HSE06-D3(BJ)//r²SCAN+rVV10 run on amorphous HfO2 with 6.7 OH per nm², reaction SiMe3(NEt2) → SiMe3* + NEt2* (with one of the surface's OH pulled off it and onto the Si, so that the unit has no bond to the surface; SiMe3(NEt2) = (diethylamino)trimethylsilane), 1.19 nm² cell (remark: not checked against measurements; a product has no bond to the surface, and might desorb; one patch of a glass that a learned potential made) finished: reaction energy (from the separated reactants to the adsorbed products) = -0.75 eV